DFT results

At the DFT (r2SCAN) level, strontium yttrium oxide (SrY2O4) (Fd-3m) (300 K) shows a median mean free path of heat-carrying phonons of 110 nm, a median speed of heat-carrying phonons of 3.0 km/s and a median phonon lifetime (heat-carrying modes) of 30 ps.
According to DFT (r2SCAN), Sc3ZrO6 (P2_1/m) (300 K) has a median mean free path of heat-carrying phonons of 22 nm, a median speed of heat-carrying phonons of 3.8 km/s and a median phonon lifetime (heat-carrying modes) of 5.9 ps.